Calculated properties

Within DFT-r2SCAN, hexagonal Nb2GeB2 in P-6m2 is found to have a ρ(300 K) for 8 nm × 8 nm wire from r2SCAN of 31.9 uOhm cm.

rhombohedral Pd3TlInSe2 in R-3m was studied in linear response in PBEsol, where its electron-phonon mass enhancement parameter λ equals 0.43.

rock-salt zinc monoxide was studied in evGW0, where its computed E_gap equals 3.34 eV. In the lab, ZnO (phase not stated) shows a band gap of 3.2 eV (probably optical gap).

tetragonal Hf4Ta3H in I-4m2 was studied in DFT-r2SCAN, where its formation energy per atom equals 0.00 eV/atom.

tetragonal YCo2B2N in I4/mmm was studied in DFT-r2SCAN, where its net spin moment equals 0.00 Bohr magnetons per atom.

Within DFT-PBEsol, hexagonal CaC6 in P6/mmm is found to have an electron-phonon-coupling-weighted log-average phonon energy of 24.4 meV, a clean-limit London penetration depth of 46 nm, a clean-limit coherence length of 34 nm, a Fermi-surface variation of the superconducting energy gap Δ of 45 %, a λ⟨ω²⟩ of 4248 meV² and a depairing current density J_d of the defect-free crystal of 137 MA/cm².

Within DFT-r2SCAN, tetragonal TiH4As2O9 in I4 is found to have a net spin moment of 0.00 Bohr magnetons per atom.

cubic PdSnPo in P213 was studied in DFT-PBEsol, where its net spin moment equals 0.00 Bohr magnetons per atom.

rhombohedral Sr2CaPd2 in R-3 was studied in DFT-r2SCAN, where its mass per unit volume equals 4.85 g/cm3, its energy relative to the most stable decomposition products equals -8 meV per atom, its cohesive energy equals 3.35 eV/atom and its DOS(E_F) equals 0.34 per eV per atom.

orthorhombic HfW2B4 in Immm (wavelength: 450, thickness: 10) was studied in DFT-PBEsol, where its reflectivity at 450 nm equals 52 %, its plasmonic quality factor −ε_1/ε_2 at 450 nm equals 0.14, its CIELAB lightness equals 80, its CIE a* equals -3, its CIELAB yellow-blue coordinate b* equals 4 and its C* value in CIELAB colour space equals 5.

Within G0W0@r²SCAN (with r²SCAN's spin-orbit coupling added), beta-potassium bismuth disulfide is found to have a computed direct bandgap E_g,dir (G0W0 with SOC) of 2.05 eV and a computed E_g,dir − E_g (G0W0+SOC) of 0.34 eV.

CuAl2-type Ta2Ni in I4/mcm was studied in DFT-r2SCAN, where its net spin moment equals 0.00 Bohr magnetons per atom.